Simulation summary

We ran r²SCAN on a neutral Cu vacancy (next to 6 Au, 4 Cu and 2 Pt) in PtAu5Cu6 (space group Immm) (36-atom cell) and found that its density of states within about 0.4 eV of the Fermi level is 0.257 states/eV per atom.
When Hf2Ta4NbC7 (space group I4mm) is calculated with r²SCAN, the density of states within about 0.4 eV of the Fermi level is 0.279 states/eV per atom.
We ran r²SCAN+rVV10 on Au replacing Pd (Au_Pd) (site 1 of 4) in Pd13Al9 (space group P-3m1) (1 of 26 replaced) and found that its density of states within about 0.4 eV of the Fermi level is 0.284 states/eV per atom.
We ran GGA-PBEsol on MoW2Mn6Si3 (space group C2/m) and found that its density of states within about 0.4 eV of the Fermi level is 0.538 states/eV per atom, its shear modulus (Hill average) is 139.8 GPa, its Young's modulus (Hill average) is 360.8 GPa, its highest zone-centre vibration of the computed cell is 353.2 cm⁻¹, its energy of mixing from WMn2Si and MoMn2Si in the P4/mmm structure is 0.234 meV/atom and its Poisson's ratio (Hill average) is 0.290.
When CaNi2O5 (space group Pmmn) is calculated with HSE, the density of states within about 0.4 eV of the Fermi level is 0.002 states/eV per atom and the largest spin moment on one atom is 0.846 μB.
We ran r²SCAN on Cr substituting for V in MoVSe2Te2 (space group P3m1) (1 in 4) and found that its density of states within about 0.4 eV of the Fermi level is 0.224 states/eV per atom, its spin polarisation near the Fermi level is 51.46 %, its net spin moment of the cell is 5.005 μB and its largest spin moment on one atom is 2.613 μB.
When Hf replacing Ta (Hf_Ta) in TaVPd6 (space group P4/mmm) (1 of 4 replaced) is calculated with r²SCAN, the density of states within about 0.4 eV of the Fermi level is 0.363 states/eV per atom, the net spin moment of the cell is 8.093 μB and the largest spin moment on one atom is 2.151 μB.
We ran r²SCAN+rVV10 on Al replacing Mo (Al_Mo) in D019 MoCo3 (16.7% Al substitution) and found that its density of states within about 0.4 eV of the Fermi level is 0.755 states/eV per atom, its spin polarisation near the Fermi level is -20.81 %, its net spin moment of the cell is 8.974 μB and its largest spin moment on one atom is 0.771 μB.
We ran r²SCAN on SrRuIrSi2 (space group I-4m2) and found that its density of states within about 0.4 eV of the Fermi level is 0.386 states/eV per atom.
When La9AlSn2 (space group P4/mmm) is calculated with r²SCAN+SOC, the density of states within about 0.4 eV of the Fermi level is 1.152 states/eV per atom.
We ran GGA-PBEsol on Cr substituting for In in phi-AgIn2 (space group I4/mcm) (1 in 16) and found that its density of states within about 0.4 eV of the Fermi level is 0.403 states/eV per atom, its spin polarisation near the Fermi level is 2.19 %, its net spin moment of the cell is 4.209 μB and its largest spin moment on one atom is 3.957 μB.
We ran AM05 on ScHfPtPd (space group F-43m) and found that its density of states within about 0.4 eV of the Fermi level is 0.855 states/eV per atom.
When Si substituting for Ge in V6GeSb (space group Pm-3) (1 in 4) is calculated with r²SCAN-L, the density of states within about 0.4 eV of the Fermi level is 1.132 states/eV per atom.
We ran HSE on N substituting for C in Sc8C3Se3O (space group R-3m) (1 in 6) and found that its density of states within about 0.4 eV of the Fermi level is 0.306 states/eV per atom.
When TaNbW2Co6Ni6 (space group Imm2) is calculated with GGA-PBEsol, the density of states within about 0.4 eV of the Fermi level is 0.704 states/eV per atom, the shear modulus (Hill average) is 125.3 GPa, the Young's modulus (Hill average) is 326.4 GPa, the highest zone-centre vibration of the computed cell is 308.7 cm⁻¹, the energy of mixing from TaWCo3Ni3 and NbWCo3Ni3 in the Amm2 structure is -0.034 meV/atom and the Poisson's ratio (Hill average) is 0.303.
When A15 Nb3Al (space group Pm-3n) is calculated with HSE, the density of states within about 0.4 eV of the Fermi level is 0.994 states/eV per atom.
We ran vdW-DF-cx on the neutral Mo vacancy (V_Mo) (site 2 of 4) in W5Mo7 (space group P2/m) (24-site supercell) and found that its density of states within about 0.4 eV of the Fermi level is 0.587 states/eV per atom.
We ran HSE on SrAuSbSe3 (space group P21/m) and found that its density of states within about 0.4 eV of the Fermi level is 0.068 states/eV per atom.
When neutral H in an interstitial position (H_i) in Ag4SnBi (space group F-43m) (24-site supercell) is calculated with r²SCAN+SOC, the density of states within about 0.4 eV of the Fermi level is 0.319 states/eV per atom.
We ran r²SCAN on Cu2CoPbSe4 (space group Fmm2) and found that its density of states within about 0.4 eV of the Fermi level is 0.404 states/eV per atom, its spin polarisation near the Fermi level is 22.46 % and its largest spin moment on one atom is 2.067 μB.
We ran r²SCAN+rVV10 on the neutral Ni vacancy (V_Ni) in ScCo2NiC (space group P4/mmm) (30-site supercell) and found that its density of states within about 0.4 eV of the Fermi level is 0.552 states/eV per atom.
We ran rVV10 on Ta4Sn8Pt4PSe31 (space group P3m1) and found that its density of states within about 0.4 eV of the Fermi level is 0.330 states/eV per atom.
We ran LDA on C replacing N (C_N) in Zr4PN2 (space group Cmcm) (1 of 8 replaced) and found that its density of states within about 0.4 eV of the Fermi level is 0.449 states/eV per atom.
When Y2Au (space group Pnma) is calculated with HSE, the density of states within about 0.4 eV of the Fermi level is 0.651 states/eV per atom.
When the neutral Rh vacancy (V_Rh) (14-fold site) in Rh3Ga4 (space group R-3m) (28-site supercell) is calculated with HSE, the density of states within about 0.4 eV of the Fermi level is 0.360 states/eV per atom.
When Co replacing vanadium (Co_V) (12-fold site) in LaVOSe2 (space group C2/m) (1 of 6 replaced) is calculated with r²SCAN, the density of states within about 0.4 eV of the Fermi level is 0.289 states/eV per atom, the spin polarisation near the Fermi level is 81.23 %, the net spin moment of the cell is 12.5 μB and the largest spin moment on one atom is 2.503 μB.
We ran r²SCAN on Zr replacing Y (Zr_Y) in YPdZn4 (space group F-43m) (1 of 4 replaced) and found that its density of states within about 0.4 eV of the Fermi level is 0.503 states/eV per atom.
When Ti6RuCu5 (space group Cm) is calculated with SOGGA, the density of states within about 0.4 eV of the Fermi level is 0.813 states/eV per atom.
When the neutral Te vacancy (Vac_Te) in V3Te2 (space group I4/mmm) (25-site supercell) is calculated with HSE06+D3(BJ), the density of states within about 0.4 eV of the Fermi level is 0.528 states/eV per atom.
We ran HSE on Cu2Sb-type MnAlGe and found that its density of states within about 0.4 eV of the Fermi level is 0.293 states/eV per atom, its spin polarisation near the Fermi level is -15.71 % and its largest spin moment on one atom is 3.865 μB. Measurements on it find an ordered moment of 1.7 μB (Cu2Sb type, for Mn, M(I) site).
When Si substituting for Ga in LaPt4CuGa2 (space group R-3m) (1 in 8) is calculated with optB88-vdW, the density of states within about 0.4 eV of the Fermi level is 0.384 states/eV per atom.
When the neutral In vacancy (V_In) in MnAgIn2Se4 (space group I-42m) (32-site supercell) is calculated with GGA-PBEsol, the density of states within about 0.4 eV of the Fermi level is 0.185 states/eV per atom, the spin polarisation near the Fermi level is -50.44 %, the net spin moment of the cell is 19.24 μB and the largest spin moment on one atom is 4.131 μB.